PBEsol predicts that Bi2O3 (space group R-3c) has a static ε_r of 46.8. As measured, Bi2O3 (P21/c) has a static permittivity of 40. HSE06+D3(BJ) gives monoclinic Hf₃Se₄Te₂ (space group C2/m) a V/N of 25.5 A^3/atom. r2SCAN gives tetragonal CaSnTe₂ (space group P4/mmm) (biaxial ε_∥ = -1.5%, (001) plane) a V/N of 31.7 A^3/atom. MACE-MPA-0 (machine-learned potential) gives tetragonal AgPtCu (space group P4/nmm) (remark: without LO-TO splitting) a highest-frequency Γ mode without LO–TO splitting of 217 cm-1. LDA gives BaAuZn2 (space group R-3m) a formation energy from the elements of -0.38 eV atom⁻¹. WC gives CsIrTe2 (space group P63/mmc) an electron effective mass of 0.23 m₀. PBEsol gives CaCoAlSi2 (space group I-4m2) (remark: without LO-TO splitting) a highest-frequency Γ mode without LO–TO splitting of 438 cm-1. PET-MAD-S 1.6 (machine-learned potential) gives tetragonal Pb₄SSe₂Te (space group P4/mmm) (biaxial ε_∥ = +0.5%, (001) plane) a frequency of the lowest Γ-point optical mode (negative values denote imaginary frequencies) of -74.43 cm-1. PBEsol predicts that orthorhombic Rb₂Cu₂TeSe (space group Amm2) has an electron effective mass of 0.32 m₀. LDA predicts that trigonal AgInSe₂ (space group P3m1) (remark: doubtful) has a mean Fermi velocity ⟨v_F⟩ of 2.371 10⁵ m/s. mBJ predicts that trigonal Hg₆S₃Se₂Te (space group P31m) (remark: doubtful: the gap is so narrow that the bands may be crossed or inverted) has a computed VBM–CBM gap of 0.11 eV. LDA gives tetragonal CdCoS₂ (space group P4̄m2) (remark: not the ground state) a maximum spin magnetic moment on a single atom of 2.230 Bohr magnetons. MACE-MPA-0 (machine-learned potential) predicts that orthorhombic TaNbCr₄C₄N₂ (space group Imm2) has a bulk modulus of 278 GPa. r2SCAN predicts that cubic Ba₂OsInO₆ (space group Fm3̄m) (remark: not the ground state) has a maximum spin magnetic moment on a single atom of 1.601 Bohr magnetons. r2SCAN predicts that cubic Ni₆Zn₂C (space group Fm3̄m) has a formation energy from the elements of -0.18 eV atom⁻¹. PBEsol predicts that tetragonal LiRh₂NiC (space group P4/mmm) (remark: without LO-TO splitting) has a highest-frequency Γ mode without LO–TO splitting of 629 cm-1.